Task: estimate the DFT (LDA) result for the (11-20) surface of SrHfP2 [R3m] (9.6 Å film).
Answer: work function 3.38 eV

Task: estimate the DFT-PBEsol result for neutral Sc on the Zr site in ScZrTaO6 [P4_2nm] (36 atoms per supercell, pure elements as reference).
Answer: formation energy 2.20 eV

Task: estimate the DFT-r2SCAN result for the (11-20) MgYNi2Ga2 surface [P-3m1] (film 4.2 angstroms in thickness).
Answer: work function 3.83 eV

Task: estimate the optPBE-vdW result for a neutral Ge vacancy (site 4 of 4) in Ba3Ir4Ge16 [Fmmm] (46-atom cell, from the pure elements) (remark: doubtful: it includes the strain energy of another functional's geometry).
Answer: formation energy 1.18 eV

Task: estimate the DFT-HSE06 result for Ti4CoBi2 [C2/c].
Answer: density of states within about 0.4 eV of the Fermi level 0.552 states/eV per atom

Task: estimate the DFT-r2SCAN result for the (0001) AuAg surface [P-3m1] (film 9.5 angstroms in thickness).
Answer: surface energy 0.74 J/m2

Q: What does DFT-HSE06 give for a N dopant on an O site (site 6 of 8) in MgCd2ZnO4 [Cm] (N doping level: 12.5%)?
A: The calculated widest gap near the Fermi level is 0.978 eV, the calculated gap between filled and empty levels is 0.978 eV, the net spin moment of the cell is 1 μB and the largest spin moment on one atom is 0.673 μB.

Task: estimate the PET-MAD-S 1.6 (machine-learned potential) result for a neutral Ba vacancy in Ba2Au5Ge3 [P-4m2] (30 atoms per supercell, pure elements as reference).
Answer: formation energy 3.97 eV

Q: What does DFT-PBEsol give for Ca2AlGa3B4O14 [R3]?
A: The formation energy is -2.55 eV/atom.

Q: What does DFT-HSE06 give for Rh3InGaS2 [R-3m]?
A: The density of states within about 0.4 eV of the Fermi level is 0.285 states/eV per atom, the shear modulus (Hill average) is 54.28 GPa, the Young's modulus (Hill average) is 141.8 GPa, the elastic constant C11 is 225.6 GPa, the elastic constant C12 is 79.61 GPa and the elastic constant C13 is 71.84 GPa.

Task: estimate the PET-OMAD-S (machine-learned potential) result for GaAl4P2As3 [R3m].
Answer: bulk modulus 73 GPa

Q: What does DFT-HSE06 give for a neutral Zr vacancy in Hf2Zr2Co2In5 [P2/m] (33 atoms per supercell)?
A: The density of states within about 0.4 eV of the Fermi level is 0.431 states/eV per atom.

Q: What does SevenNet-l3i5 (machine-learned potential) give for Pb2SnS2Se [P-3m1]?
A: The shear modulus (Hill average) is 23.33 GPa, the Young's modulus (Hill average) is 60.74 GPa, the elastic constant C11 is 81.15 GPa, the elastic constant C12 is 31.50 GPa, the elastic constant C13 is 41.55 GPa and the elastic constant C33 is 68.86 GPa.

Q: What does DFT-HSE06 give for a Be dopant on a Si site in zinc silicate phase II (1 out of 6)?
A: The lattice constant a is 6.991 Å, the lattice constant c is 6.518 Å, the mean distance from the doped site to its 4 nearest neighbours is 1.611 Å and the change in volume per atom is -0.402 %.

Q: What does r2SCAN-L give for Ti2Cr2C3N [R-3m]?
A: The density of states within about 0.2 eV of the Fermi level is 0.487 states/eV per atom.

Task: estimate the optPBE-vdW result for SrCaAg [I4mm].
Answer: density of states within about 0.2 eV of the Fermi level 0.914 states/eV per atom, mean Fermi velocity 3.931 10⁵ m/s, shear modulus (Hill average) 11.60 GPa, Young's modulus (Hill average) 29.92 GPa, elastic constant C11 40.59 GPa and elastic constant C12 16.41 GPa

Task: estimate the DFT-HSE06 result for an I dopant on a Te site in Y4GeBi2Te [P2/m] (1 out of 4).
Answer: substitution energy 1.02 eV

Task: estimate the HISS result for Sc3CoAl3Sn2 [P31m].
Answer: density of states within about 0.4 eV of the Fermi level 0.281 states/eV per atom

Task: estimate the DFT-HSE06 result for Se substituting for S (site 3 of 4) in Cd5HgS4Te2 [P1] (1 in 16).
Answer: calculated widest gap near the Fermi level 0.864 eV and calculated gap between filled and empty levels 0.864 eV

Q: What does DFT-r2SCAN give for Au10ZnAgSb2 [I4/mmm]?
A: The volume is 19.5 Å³/atom.

Task: estimate the BEEF-vdW result for a neutral Br vacancy (site 2 of 2) in WTlOBr4 [C2/m] (28 atoms per supercell, pure elements as reference) (remark: doubtful: it includes the strain energy of another functional's geometry).
Answer: formation energy 1.99 eV

Q: What does DFT-r2SCAN give for a Ga dopant on a Si site in Sc3Zn4Si2 [P31m] (1 out of 6)?
A: The lattice constant a is 6.481 Å, the lattice constant c is 4.086 Å, the mean distance from the doped site to its 9 nearest neighbours is 2.717 Å and the change in volume per atom is 0.628 %.

Q: What does DFT-r2SCAN give for an Ag dopant on a Ni site in RuPt2NiAl4 [I4/mmm] (1 out of 4)?
A: The lattice constant a is 5.803 Å, the lattice constant c is 6.498 Å, the mean distance from the doped site to its 14 nearest neighbours is 2.850 Å and the change in volume per atom is 1.572 %.

Task: estimate the BEEF-vdW result for a neutral O vacancy (3-fold site) in ScHf2NbO8 [I-4] (24 atoms per supercell, pure elements as reference) (remark: doubtful: it includes the strain energy of another functional's geometry).
Answer: formation energy 6.07 eV

Q: What does DFT-r2SCAN give for YAu4 [C2/m]?
A: The shortest distance between two atoms is 2.975 Å.

Task: estimate the vdW-DF result for Zr2Pt2AlBi [I-42d].
Answer: calculated band gap 0.98 eV

Q: What does DFT-PBEsol give for the (11-20) surface of Ti4ZnGeC2 [P-6m2] (6.1 Å film)?
A: The surface energy is 2.45 J/m2.

Task: estimate the vdW-DF2 result for Fe2NiW [P4/mmm].
Answer: density of states within about 0.4 eV of the Fermi level 0.775 states/eV per atom, spin polarisation near the Fermi level -30.38 % and largest spin moment on one atom 1.110 μB

Q: What does DFT-r2SCAN give for a neutral Cd vacancy (site 1 of 5) in Cd5Zn3Se2Te6 [R3m] (48 atoms per supercell, pure elements as reference)?
A: The formation energy is 2.36 eV.

Task: estimate the DFT-HSE06 result for S substituting for O (site 2 of 2) in 6H-BaRuO3 [P63/mmc] (1 in 18).
Answer: density of states within about 0.4 eV of the Fermi level 0.363 states/eV per atom

Q: What does DFT-r2SCAN give for Li substituting for Mg in MgAuCuO4 [Imma] (1 in 4)?
A: The substitution energy is 2.88 eV.

Q: What does DFT-PBEsol give for La3MnInS7 [P6_3] (remark: not the ground state)?
A: The formation energy is -1.62 eV/atom.